Calculations on the reaction HF(g) → F(surface) + 1/2 H2(g) on F-covered Si(100) at 16.9 F atoms/nm², starting from the clean p(2×2) buckled-dimer surface (1.18 nm² cell) with RPBE//r²SCAN+rVV10 (remark: r2SCAN+rVV10 missed its lab check on metals; a rebuilt layer, which a real surface needn't reach) yield an average ΔE of reaction over the coverage range from zero to the present coverage of -1.23 eV.
With r²SCAN with semicore states, we obtain for an In atom (bonded to 5 O at 2.05 to 2.39 Å) in amorphous InGaZnO4 of low density (5.53 g/cm³) (defect-free, quenched sample 4) (remark: such values missed their lab check, which had only other elements; a learned potential made the glass) a ¹¹⁵In C_Q of 251 MHz.
With r²SCAN+rVV10//rev-vdW-DF2, we obtain for SiH2OCH(CH3)2* on Si-terminated TiSi2(021) (C49 phase, cell with a < c < b) (remark: the same calculation in rev-vdW-DF2 missed its lab check) a formation energy relative to CH4(g), H2O(g), SiH4(g) and H2(g) of 0.43 eV.
Calculations on an ordered monolayer of the phosphonic acid C6H7O3P (R-PO(OH)2 → RPO3H* + ½ H2, R = phenyl) on pristine Mo(110) (4.77 molecules per nm², 2 per cell) with optB88-vdW on rev-vdW-DF2 geometries (remark: not checked against measurements; noisy by about 0.05 eV) yield a φ (uncoated substrate) of 4.85 eV.
Calculations on the reaction Si2H6* + Br* → SiH3SiH2* + HBr* on Si-terminated ZrSi2(021) (axes c < a < b) with optB88-vdW//rev-vdW-DF2 (remark: not checked against measurements; a pose with a barely broken bond is lower) yield an energy of reaction with all species adsorbed separately of 0.70 eV.
Calculations on hydrogen interstitial (H_i) in a-In-Ga-Zn-O with In:Ga:Zn = 4:1:1 with HSE06 (remark: a learned potential made the glass; not checked against measurements; the RPA puts such levels lower in energy; some of its traps are shallow in r2SCAN, and may ionise in a larger cell) yield a SD over samples of the (+1/-1) charge-transition level between the most stable sites of each charge of 0.11 eV.
With PBEsol, we obtain for Cl at the coincidence interface of Mo(110) with O-terminated α-quartz SiO2(0001) (one solute atom per 1.19 nm², matched at 17:6 surface cells, rotated by 4.7°, SiO2 strained by -0.9% and -4.3%) (remark: not checked against measurements; an idealized interface, with no sites tried inside the SiO2; the partner has distorted) an impurity segregation energy from substitutional solution in bulk molybdenum, energetically most favourable site (negative if bound) of -4.00 eV.
With r²SCAN+rVV10, we obtain for the reaction Ru(C6H6)(chd) → Ru(C6H6)* + chd (Ru(C6H6)(chd) = (benzene)(1,3-cyclohexadiene)ruthenium) at a full inhibitor layer of acetylacetone (enol) (bound by Hacac + NH2* → C5H7O2* + NH3; 3.4 per nm²), less one molecule per cell, on NH2/NH-terminated amorphous Si3N4 (4.3 NH2/nm², 4.3 NH/nm²) (1.16 nm² cell) (remark: not checked against measurements; from a constrained structure, not a true saddle; its edge-sharing tetrahedra may be unusually reactive; one patch of a glass that a learned potential made; the slab has a lower form; the true top may be higher) an ETS − E(separated reactants) of 2.92 eV, a ΔE‡ (from the adsorbed state) of 3.61 eV and a shift of the transition-state energy by the inhibitor, inhibited less uninhibited surface, each at its best site of 1.10 eV.
With PBEsol on HSE06 geometries, we obtain for S_O in monoclinic hafnia (P21/c, no. 14) (charge +3, spin 1/2, on the O site with 3 Hf at a mean 2.08 Å, about C1 symmetry, nucleus: O with 3 Hf at 2.06 to 2.15 Å, 2.53 Å from the atom with the most spin) (remark: this charge is never the stable one) an isotropic hyperfine parameter a for ¹⁷O of -19.7 MHz, an anisotropic ¹⁷O hyperfine coupling constant b (A∥ = a + 2b) of -14.8 MHz, a CQ(¹⁷O) of 1.25 MHz and a Voronoi spin population of the atom of 0.097 electrons.
Calculations on the gas-phase dissociation SiCl2(NHtBu)⁻ → SiCl(NHtBu) + Cl⁻ with ωB97M-V//ωB97X-D3(BJ) (remark: not checked against measurements) yield a reaction energy for dissociation at 0 K of 1.34 eV.
With transition-state theory on optB88-vdW//r²SCAN+rVV10, we obtain for MoOCl4 adsorbed on dried amorphous SiO2, with strained, exposed Si and 1.4 free OH per nm² (1.45 nm² cell, gas at 10 Pa) (remark: not checked against measurements; one patch of a glass that a learned potential made; the slab has a lower form) a log₁₀ of the equilibrium fractional surface coverage of the undissociated molecule at 250 °C, reactions excluded of -5.8.
Calculations on α-tantalum hemicarbide (P-3m1, no. 164) (r2SCAN structure) with HSE06 yield a ⟨vF⟩ of 7.77 ×10⁵ m/s.
With rev-vdW-DF2//r²SCAN+rVV10, we obtain for the reaction P(SiH3)3(g) + Cl* → P(SiH3)2* + SiH3Cl(g) (exchange with a surface group; the two bonds swap partners) at a surface Ge atom on Cl-terminated Ge(110) (1.36 nm² cell) (remark: not checked against measurements; includes the strain of a crowded layer) an adsorption energy prior to reaction, negative for binding of -0.47 eV, a reaction energy ΔE, separated reactants → separated products of -0.28 eV and an energy of reaction from isolated reactants to adsorbed products, before any product desorbs of 1.48 eV.
Calculations on the aqueous cleavage of the Ga-O bond of Ga(OH)2(H2O)-OSn(OH)3 (a cluster model of an oxide of In, Ga, Zn or Sn, such as IGZO or ITO) by F⁻ (3 further explicit waters, etchant at 1 mol/L, a path on which the metal first binds the new group) with LC-ωPBE-D3(BJ)/SMD//B3LYP-D4 (remark: this method missed its lab check; the change with temperature is unreliable; the metal has fewer neighbors than in many solids, so may react far more easily than its film; the metal may hold too few waters; ωB97M-V's barriers on metals are below measured ones; forms with a further bridge, which can be much lower, were left out) yield a log₁₀(k_TST/s⁻¹) per bond (80 °C, [etchant] = 1 M) of 9.8.
With LC-ωPBE-D3(BJ)/SMD//B3LYP-D4, we obtain for OH⁻-mediated Ge–Si bond scission in the SiGe model cluster GeHF2-SiH3 in water (3 further explicit waters, etchant at 1 mol/L, associative path) (remark: this method missed its lab check; the change with temperature is unreliable; rough, as its top isn't a saddle; ωB97M-V's barriers for Ge and SiGe are far above those from measured etch rates) a log₁₀(k_TST/s⁻¹) per bond (80 °C, [etchant] = 1 M) of -8.4.
With r²SCAN-D4//ωB97X-D3(BJ), we obtain for the electron-impact fragmentation of Ga(O2CH)3 gas into the positive ion Ga(O2CH)2⁺ and the negative ion O2CH⁻ (remark: not checked against measurements) a thermodynamic energy threshold E_thr at 0 K of 8.32 eV.
Calculations on an O atom (bonded to 3 Ga; 2.58 Å from the defect) at an O vacancy (charge +2; the missing O was bonded to 3 Ga; nearest metals Ga at 2.0 Å, Ga at 2.1 Å, Ga at 2.5 Å, In at 3.0 Å and Ga at 3.3 Å) in amorphous InGaO_x (In/Ga = 1/5) with r2SCAN (remark: such values missed their lab check; a learned potential made the glass) yield a ¹⁷O quadrupole coupling C_Q (eQV_zz/h) of 7.07 MHz and an electric field gradient asymmetry parameter of 0.41.
Calculations on a two-atom system of uncharged H and In in free space (lowest electronic state found) with scalar-relativistic r²SCAN yield a HOMO energy at 0.25 Å of -4.23 eV, a HOMO energy at 0.3 Å of -4.18 eV, a HOMO energy at 0.35 Å of -4.15 eV, a HOMO energy at 0.4 Å of -4.13 eV, a HOMO energy at 0.45 Å of -4.12 eV and a HOMO energy at 0.5 Å of -4.11 eV.
With rev-vdW-DF2, we obtain for HCOO(ads) on Ru(0001) with an initial EtCp coverage of 1.3 per nm² (1.59 nm² cell) (remark: this method missed its lab check on clean surfaces; the clean surface's cell may differ in width) a shift in adsorption energy vs. the clean surface (positive if weaker) of -0.08 eV.
Calculations on single Sb atom on free-standing monolayer 1H-MoS2 with a V_MoS6 vacancy complex (one Mo and its six S neighbours missing) with r²SCAN+rVV10 (remark: not checked against measurements; the empty opening is metastable; the atom falls into the opening, which then holds it; leaving the opening costs more) yield a penetration barrier through the sheet from the landing site of 0.00 eV.
Calculations on Cu on Zn's site next to a vacancy of Zn in wurtzite ZnO (P63mc) (charge 0, spin 3/2, about C1 symmetry, nucleus: Zn with 4 O at 1.94 to 2.01 Å, 3.18 Å from the atom with the most spin) with r²SCAN on HSE06 geometries (remark: another electronic state than HSE06's; sensitive to the k-mesh; the isotropic part lacks core polarization) yield an isotropic hyperfine coupling constant of ⁶⁷Zn of -6.82 MHz and a ⁶⁷Zn anisotropic hyperfine constant b (A∥ = a + 2b) of 1.02 MHz.
With binary-encounter-Bethe (BEB) theory on Hartree-Fock orbitals with an ωB97M-V threshold, we obtain for gaseous SnBr4 (name: tin tetrabromide) (remark: not checked against measurements) a total ionisation cross section σ_ion for 100 eV electrons of 17.2 Å², a total ionisation cross section σ_ion for 200 eV electrons of 12.8 Å², a total ionisation cross section σ_ion for 500 eV electrons of 7.12 Å² and a total ionisation cross section σ_ion for 1000 eV electrons of 4.22 Å².
Calculations on the gas-phase dissociation Sn(OH)(acac) → Sn(OH) + acac (acac: acetylacetonato) with ωB97M-V//ωB97X-D3(BJ) (remark: not checked against measurements) yield a bond strength (BDE, 0 K) of 3.92 eV.
With r2SCAN, we obtain for interstitial Ru in amorphous HfSiO4 (charge +2, mean over cells) (remark: not checked against measurements; a learned potential made the glass) an energy barrier to migrate 10 Å from the most stable site of 1.98 eV.